compound & space group & system & method & remark & result \\
\hline
corundum (alumina) & - & N_{O}–Zr_{Al} complex, charge +1, spin 1/2, about C1 symmetry, nucleus: O with 3 Al at 1.85 to 2.01 Å and 1 Zr at 1.97 Å, 4.07 Å from the atom with the most spin & HSE06 & - & oxygen-17 hyperfine interaction tensor eigenvalue closest to zero -1.75 MHz; ¹⁷O A-tensor eigenvalue of intermediate magnitude -1.87 MHz; ¹⁷O A-tensor eigenvalue of largest magnitude -10.8 MHz; A_iso^core(¹⁷O) 2.38 MHz \\
monoclinic hafnium oxide & - & W_{Hf}–H_{i} complex, net spin 1 μB at charge 0 and 2 μB at charge -1 & r2SCAN & - & generalised configuration coordinate offset ΔQ between the 0 and -1 charge states 3.26 amu^½ Å; maximum atomic displacement between charge states 0 and -1 0.27 Å \\
Ge (germanium) & - & C_{Ge}–H_{i} complex, at the measured lattice, charge 0, spin 1/2, about C3v symmetry, nucleus: Ge with 4 Ge at 2.43 to 2.45 Å, 3.78 Å from the atom with the most spin, mean of 3 alike & DD-PBE0 on HSE06 geometries & the isotropic part lacks core polarization & isotropic hyperfine coupling A_iso of the ⁷³Ge nucleus -15.7 MHz; ⁷³Ge dipolar hyperfine constant T (A∥ = a_iso + 2T) -1.63 MHz \\
ZrSiO4 (zirconium silicate) & I4_1/amd, no. 141 & Al_{Si}–H_{i} complex, charge -1, spin 1/2, about C1 symmetry, nucleus: Zr with 8 O at 2.17 to 2.34 Å and 1 H at 2.49 Å, with the most spin & r2SCAN on HSE06 geometries & this charge is never the stable one & ∫(ρ↑ − ρ↓) dV over the atom's Voronoi cell 0.628 electrons \\
bismuth-doped Si3Ge (P-4m2) containing 3.8×10²⁰ cm⁻³ of substitutional Bi_Si (1.04% of that sublattice) & - & ordered alloy, periodic array of neutral dopants, site beside 2 Si and 2 Ge, at the undoped r2SCAN lattice, site symmetry mm2 & r2SCAN & not checked against measurements; another form is close in energy, and other methods may prefer it & mean nearest-neighbour distance of bismuth 2.646 Å; minimum nearest-neighbor bond length d_min of Bi 2.626 Å; largest first-shell Bi–neighbor separation 2.666 Å; distance of Bi from the ideal lattice position 0.01 Å; avg. NN bond length of the replaced host atom (undoped) 2.379 Å \\
amorphous gallium zinc oxide with an atomic Ga:Zn ratio of 2:1 & - & Ga atom (bonded to 4 O; 2.73 Å from the defect) at an O vacancy (charge +2; the missing O was bonded to 3 Ga; nearest metals Ga at 2.7 Å, Ga at 2.7 Å, Ga at 3.3 Å, Zn at 3.3 Å and Ga at 3.3 Å) & HSE06 on r2SCAN geometries & such values missed their lab check; a learned potential made the glass & nuclear quadrupole coupling constant C_Q of ⁷¹Ga 32.7 MHz \\
ZrO2 in the polar orthorhombic Pca2_1 phase & - & (101) film at -2% biaxial strain, uniform polarization reversal through the tetragonal structure & PBEsol & the same calculation in r2SCAN+rVV10 missed its lab check; real films switch at far lower fields & intrinsic switching field from the maximum slope of the energy path, forward 9.0 MV/cm; E_c (intrinsic, max. path slope, backward) 9.1 MV/cm \\
beta-gallium oxide & C2/m, no. 12 & Hf_{Ga}–V_{Ga} complex, charge 0, spin 1, on the Ga site with 4 O at a mean 1.84 Å and the Ga site with 4 O at a mean 1.84 Å, about C2h symmetry, nucleus: O with 2 Ga at 1.98 to 1.99 Å, with the most spin, mean of 2 alike & PBEsol on HSE06 geometries & - & isotropic ¹⁷O HFCC -13.2 MHz; anisotropic part b of the ¹⁷O hyperfine interaction (A∥ = a_iso + 2b) -57.0 MHz; nuclear quadrupole coupling constant of ¹⁷O -11.5 MHz; ∫(ρ↑ − ρ↓) dV over the atom's Voronoi cell 0.793 electrons \\
GaAs (gallium arsenide) & - & Ga_{As}–Ga_{As} complex, charge -1, spin 1/2, about C1 symmetry, nucleus: As with 4 Ga at 2.45 to 2.47 Å, 3.99 Å from the atom with the most spin & DD-PBE0 on HSE06 geometries & sensitive to the k-mesh & arsenic-75 quadrupolar coupling constant C_Q -9.79 MHz; ∫(ρ↑ − ρ↓) dV over the atom's Voronoi cell 0.041 electrons \\
α-cristobalite SiO2(101) with 4.9 single silanols per nm² & - & band of the bend of OH bonded to Si (mixed with the Si-O stretch of OH bonded to Si; motion of the slab's own bonds; the higher in wavenumber of 2 such; 2 modes per cell) at the reacting site before the step Al-O-H* + HfCl4 → Al-O-HfCl3* + HCl (earlier: AlMe3 monomer binds at O-H and loses Me as CH4, then H2O replaces the grafted group's Me with OH, releasing CH4 (twice)), 1.6 nm² cell & r2SCAN+rVV10 & not checked against measurements & I_IR per cell (E ⊥ surface) 7.3 km/mol \\
V2N (divanadium nitride) & P-31m, no. 162 & Au_{V} center, rich limits set by the pure elements or spontaneous vacancies, ignoring other compounds & RPBE on r2SCAN geometries & not checked against measurements & solution energy of Au under V-rich conditions, relative to bulk Au 4.20 eV; solution energy of Au under N-rich conditions, relative to bulk Au 2.93 eV \\
TaSi2 (tantalum disilicide) & P6_222, no. 180 & vacancy-mediated Nb diffusion, on Ta's site, paired with a vacancy of Ta & r2SCAN & - & Bader charge of Nb in the lowest-energy configuration 0.90 e; Nb magnetic moment in the lowest-energy configuration 0 μ_B; relaxation volume in the lowest-energy state -3.8 Å^3; d_min(Nb-Si) in the lowest-energy configuration 2.60 Å; d_min(Nb-Ta) in the lowest-energy configuration 3.23 Å \\
solution-phase reaction H2O + SiF(OH)(GeH3)2 → SiF(OH)2(GeH3) + GeH4 (solvent: water) & - & undissociated molecules at 1 mol/L in pure water, no explicit solvent & ωB97M-V/SMD//B3LYP-D4 & checked against only a few measurements & ΔG of reaction (25 °C) -112.3 kJ/mol; electronic energy difference ΔE_el (products minus reactants) -95.5 kJ/mol \\
decomposition of surface-bound CH3OH to surface-bound CH3O and H on Mo(110) with 10.7 coadsorbed O atoms per nm² & - & 1.12 nm² cell & rev-vdW-DF2 & the layer has a lower arrangement that the search missed & d(O–H) at the transition state for the bond being cleaved 1.30 Å; imaginary frequency of the transition state (magnitude, rigid slab) 1435 cm^-1; net adsorbate charge at the transition state from Bader analysis -0.31 e; zero-point energy correction to the forward activation energy -0.19 eV \\
scission of SiH3N(CH3)2* into N(CH3)2* and SiH3* on Si-terminated MoSi2 (112) in its tetragonal form, precovered with 1.8 C6H6 per nm² & - & 1.65 nm² cell & rev-vdW-DF2 & this method missed its lab check on clean surfaces' barriers; the barrier may be too high, as the path starts above the reactants' lowest state; the surface itself rearranges; any barrier to entering the layer is left out & transition-state energy referenced to the vapor-phase reactant 0.25 eV \\
H-terminated Si(100)-(2×1) (one H per dimer atom) & - & one impact of a neutral 25 eV H atom, incident along the normal, on a line that passes 1.92 Å from Si 1.2 Å below the top and 0.14 Å from Si 2.5 Å below the top, slab at 0 K & r2SCAN molecular dynamics & the pseudopotentials make the closest collision's repulsion too low; one trajectory, not a mean & final kinetic energy of the remaining atoms after 109 fs 2.59 eV; ΔE_pot at end of run (109 fs) 2.09 eV; energy lost to the surrounding solid (modeled as damping) by the end of the simulation at 109 fs 0.05 eV \\
3C-silicon carbide & F-43m, no. 216 & Co_{Si} center, neutral, 1 unpaired electron & PBEsol (partly with r2SCAN force constants) + T-matrix and Boltzmann transport & the same calculation in r2SCAN missed its lab check; leaves out scattering by the defect's spin or reorientation; rough, as its spin state depends on the k-points; rough, as an atom is too loosely held to be harmonic & threshold defect concentration (10% decrease in lattice thermal conductivity κ_lat, 300 K) 5.6e+17 cm^-3; threshold defect concentration (50% decrease in lattice thermal conductivity κ_lat, 300 K) 1.3e+19 cm^-3 \\
cuprite (cuprous oxide) & - & C_{Cu} center & r2SCAN & - & Q_Bader(C), q = -1 1.09 e \\
amorphous Al2O3 on amorphous InGaZn4O7 & - & added N atom (bonded to 4 Al at 1.78 to 2.14 Å; 5.3 Å into the amorphous Al2O3 from the interface) at an O vacancy with added N (charge -1; 5.3 Å into the amorphous Al2O3 from the interface) in a stack & PBEsol ΔSCF on HSE06 geometries & atoms' shifts narrowly missed their lab check; one small model of the interface & core-level N 1s binding energy (on a scale that puts the mean O 1s line of the amorphous Al2O3 at 531 eV, calibrated to one measured line of each element) 395.68 eV \\
dissociation of adsorbed Ir(CH2CHCH2)3 to adsorbed Ir(CH2CHCH2)2 and CH2CHCH2 on the Ir(111) surface with NH preadsorbed at a coverage of 3.7 nm⁻² & - & 1.61 nm² cell & RPBE//rev-vdW-DF2 & the layer rearranges into a lower form than its reference; counts from the reactant's rearranged layer; the top may be too high, as its layer is in a higher form than the reactant's; the search may have missed a lower arrangement of the layer; DFT didn't follow the whole path; the saddle is mainly another motion than the bond's breaking; the reactant is unbound in this method, so this means little & activation energy from the adsorbed reactant 1.03 eV \\
non-crystalline GeSe2 & - & reaction Se-Se + CH3OH → Se-OCH3 + H-Se of one molecule with one Se-Se bond, mean over 3 typical bonds & rev-vdW-DF2 on r2SCAN+rVV10 geometries & barely checked against measurements; a learned potential made the glass; probably about 0.2 eV too low, to judge by coupled cluster on molecules; at some sites it includes a lasting rearrangement of the glass & transition state energy E_TS (referenced to the free gas and pristine glass) 1.74 eV \\
one Cs atom on substrate-free monolayer 1H-WSe2 with an isolated O_Se point defect in the top Se sublayer & - & - & RPBE on r2SCAN+rVV10 geometries & the same calculation in r2SCAN+rVV10 missed its lab check & adsorption energy at the most stable site, relative to the isolated atom (positive = bound) 1.04 eV; penetration transition-state energy vs. free atom 10.06 eV; ΔE at the most stable site, relative to an adatom on the defect-free sheet -0.42 eV; transition-state energy for passing through the sheet, relative to an adatom on the pristine sheet 10.68 eV \\
non-crystalline InGaZnO4 & - & reaction In-O + HCl → In-Cl + H-O of one molecule with one In-O bond, mean over 3 typical bonds & rev-vdW-DF2 on r2SCAN+rVV10 geometries & the same calculation in r2SCAN+rVV10 missed its lab check on reaction energies; a learned potential made the glass; the search is unsure in glasses with a metal; at some sites the attacked bond doesn't fully break & reaction energy relative to the gas-phase molecule and the pristine glass (negative = exothermic) 1.15 eV \\
gas-phase dissociation Mo(PH3)⁻ (in loosely held pieces) → Mo⁻ + PH3 & - & - & ωB97M-V//ωB97X-D3(BJ) & not checked against measurements & E_diss at 0 K 0.11 eV \\
reaction NiCp(NO)* → Ni(NO)* + (Cp)* on Al/Ni-terminated NiAl(110) precovered with 22.4 Ni per nm² & - & 0.94 nm² cell & optB88-vdW//rev-vdW-DF2 & the same calculation in rev-vdW-DF2 missed its lab check on clean surfaces' barriers; the surface itself rearranges; the layer rearranges into a higher form than its reference, and a lower one may exist; only an estimate, as no saddle converged & transition-state energy referenced to the vapor-phase reactant -3.28 eV \\
TaB2 (tantalum diboride) & P6/mmm, no. 191 & Si_{Ta} center & r2SCAN & - & Bader charge on Si 0.98 e; Si magnetic moment 0 μ_B; Ω_rel 1.1 Å^3; d_min(Si-B) 2.22 Å; d_min(Si-Ta) 2.80 Å \\
Si2H6 adsorbed on Co/Si-terminated CoSi(100) precovered with 1.9 (Cp) per nm² & - & 1.56 nm² cell & rev-vdW-DF2 & it may split as it lands & shortest Si–Co bond length between adsorbate and surface 2.27 Å; shortest bond between an Si atom of the adsorbate and an Si atom of the surface 2.51 Å; shortest H–Co bond length between adsorbate and surface 1.53 Å; maximum Si-H bond length within the adsorbate 1.80 Å; Si-Si bond length of the adsorbed species 2.53 Å \\
reaction Al(CH3CH(CH2)CH3)(dmap)* → Al(CH3CH(CH2)CH3)* + dmap* on Al/Cu-terminated η2-CuAl(001) (axes b < c < a) & - & dmap: 1-dimethylamino-2-propoxide & r2SCAN+rVV10//rev-vdW-DF2 & this method puts whole depositions too far uphill & ΔE of reaction with adsorbates at infinite separation 0.67 eV \\
one excess Ag atom in amorphous Si-rich silicon nitride (SiN) hydrogenated to 13 at.% H & - & charge +1, mean over cells & r2SCAN & the glass is a bond-switching model & M_tot (migration transition state) 0.0 μ_B; d_min(Ag–X), X = any atom, migration saddle point 2.13 Å; strain energy of the glass at the transition state of migration 1.20 eV \\
isolated W adatom on the clean, Ti-terminated TiN(111) surface & - & - & RPBE & the same calculation in r2SCAN+rVV10 missed its lab check on metal adatoms; the program warned about an electronic state; the slab's magnetism may be an artefact & adsorption energy relative to the free atom (negative = bound) -5.095 eV \\
Cu (copper) & Fm-3m, no. 225 & Rh_Cu-H_i pair, 108-site supercell, 3.18 Å apart, sharing 3 host neighbours, H beside 6 Cu & RPBE on rescaled r2SCAN geometries & not checked against measurements & binding energy of the complex (positive if association is favoured) -0.031 eV \\
F (interstitial) at the NiSi2/3C-SiC coincidence interface ((111)∥(111), both Si-terminated) & - & one solute atom per 1.13 nm², matched at 9:13 surface cells, rotated by 13.9°, SiC strained by 2.9% and 2.9% & r2SCAN & not checked against measurements; an idealized interface, with no sites tried inside the SiC & minimum segregation energy over all sites, referenced to an interstitial site in bulk NiSi2 (negative = attractive) -2.23 eV \\